First-principles data

Within DFT-r2SCAN, hexagonal MgZr3C2 in #194 is found to have a net spin moment of 0.00 μ_B/atom.